At the optB86b-vdW level, the (100) surface of In5P3As2 (space group C2) (18.8 Å film) (remark: doubtful: it includes the strain energy of another functional's geometry) shows a surface formation energy of 0.89 J/m2.